{"formula": "Sn3Si2Ge11", "sg": "Pm", "xc": "DFT (LDA)", "formation enthalpy [eV atom⁻¹]": 0.07}
{"formula": "NaLiTaNbO6", "sg": "R3", "xc": "revPBE", "formation enthalpy [eV atom⁻¹]": -2.54}